Zn at the Σ5 (001) twist grain boundary in fcc Cu, 1.56 solute atoms per nm² by r²SCAN (remark: this method missed its lab check) => impurity segregation energy at its preferred segregation site, relative to its preferred site in bulk copper (negative if bound) -0.12 eV